Calculations on a missing Se atom in Ag2MgSiSe3S in No. 8 (2a position with (x, y, z) = (0.66, 0, 0.25)) with r²SCAN with HSE06 band edges yield a number of unpaired electrons per defect of charge +2 of 0.00, a number of unpaired electrons per defect of charge 0 of 0.00 and a number of unpaired electrons per defect of charge -1 of 1.